Crystal & Symmetry & System & Functional & Result \\
\hline
hexagonal magnesium diboride & - & +3% strain along [11$\bar{2}$0], no Poisson relaxation & PET-OMAD-S (machine-learned potential) & strain energy 11.55 meV per atom; uniaxial stress (tension positive) 12.46 GPa \\
B$_{5}$P$_{3}$Sb$_{2}$ & R3m & - & PBEsol0 & theoretical E$_{g}$ (direct) 2.630 eV \\
MoNbAl6 & C2/m & - & PBEsol & mean atomic volume 15.3 Å^3/atom \\
NbRu$_{3}$B & Pm$\bar{3}$m & - & mBEEF & E$_{f}$ -0.29 eV atom⁻¹ \\